Calculated properties

Calculations on Y6Al2BC (space group Fm-3m, No. 225) with r2SCAN yield a bulk modulus of 70 GPa.
With r2SCAN, we obtain for Ti3TcO (space group P4/mmm, No. 123) a bulk modulus of 202 GPa.
Calculations on CsTlZrTe2Se (space group P21/c) with r2SCAN yield a bulk modulus of 12 GPa.
Calculations on Cu3InO6 (space group Cmmm, No. 65) with r2SCAN+U yield a bulk modulus of 187 GPa.
Calculations on Be2SiSe4 (space group I-4, No. 82) with r2SCAN yield a bulk modulus of 60 GPa.
With r2SCAN, we obtain for LaAl4Sb5 (space group P3m1, No. 156) a bulk modulus of 51 GPa.
With r2SCAN+rVV10, we obtain for Cu3GaTe4 (space group I-42m, No. 121) a bulk modulus of 62 GPa.
Calculations on Hf4C3S (space group P63/mmc) with r2SCAN yield a bulk modulus of 207 GPa.
With r2SCAN, we obtain for La3BiO3 (space group C2/c, No. 15) a bulk modulus of 56 GPa.
Calculations on Zn2GeP2Se (space group I-4m2) with r2SCAN yield a bulk modulus of 77 GPa.
Calculations on TlBiP2Se6 (space group P2_1, No. 4) with r2SCAN yield a bulk modulus of 17 GPa.
Calculations on IrAlSi6 (space group R-3, No. 148) with r2SCAN yield a bulk modulus of 110 GPa.
Calculations on Na2V3O7 (space group P-3, No. 147) with r2SCAN+U yield a bulk modulus of 59 GPa.
With r2SCAN+rVV10, we obtain for AgNbSe3 (space group Pnma, No. 62) a bulk modulus of 22 GPa.
Calculations on CsNaCaI4 (space group Pnma) with r2SCAN yield a bulk modulus of 12 GPa.
Calculations on MgAl2HfN4 (space group Pc, No. 7) with r2SCAN yield a bulk modulus of 171 GPa.